Simulation summary

r2SCAN+rVV10 predicts that orthorhombic CoIrS$_{3}$ (Pna2$_{1}$) has a net spin moment of 0.0 μB/atom.
r2SCAN+rVV10 gives monoclinic Na$_{2}$MnSe$_{3}$ (C2/m) a net spin moment of 0.0 μB/atom.
r2SCAN predicts that cubic Ba$_{2}$InNbO$_{6}$ (barium indium niobate) (Fm-3m) has a net spin moment of 0.0 μB/atom.
r2SCAN predicts that tetragonal Re$_{2}$Al (I4/mmm) has a net spin moment of 0.0 μB/atom.
r2SCAN gives rhombohedral Fe$_{5}$SnS$_{8}$ (R-3m) a net spin moment of 0.2 μB/atom.
r2SCAN predicts that hexagonal Rb$_{2}$OsO$_{4}$ (P6$_{3}$/mcm) has a net spin moment of 0.3 μB/atom.
r2SCAN predicts that tetragonal BaGdScO$_{4}$ (P4/nmm) has a net spin moment of 0.0 μB/atom.
HSEsol predicts that hexagonal CaIn$_{2}$P$_{2}$ (P6$_{3}$/mmc) has a net spin moment of 0.0 μB/atom.
r2SCAN predicts that EuZrSiO5 (C2/c) (remark: the magnetic order is undecided) has a net spin moment of 0.9 μB/atom.
PBEsol gives MnTeO3 (Pnma) a net spin moment of 0.0 μB/atom.
r2SCAN gives orthorhombic Li$_{4}$Sm$_{3}$Sn$_{4}$ (Immm) (remark: 4f moments left out) a net spin moment of 0.0 μB/atom.
r2SCAN predicts that cubic Tl$_{2}$BrCl (Fm-3m) has a net spin moment of 0.0 μB/atom.
r2SCANh predicts that orthorhombic ThOF$_{2}$ (thorium oxyfluoride) (Pnma) has a net spin moment of 0.0 μB/atom.
PBE predicts that monoclinic Sr$_{3}$Ca$_{2}$N$_{10}$ (C2/m) has a net spin moment of 0.0 μB/atom.
r2SCAN gives cubic Mg$_{2}$IrCu (Fm-3m) a net spin moment of 0.0 μB/atom.
r2SCAN gives BaHg2In2 (I4/mmm) a net spin moment of 0.0 μB/atom.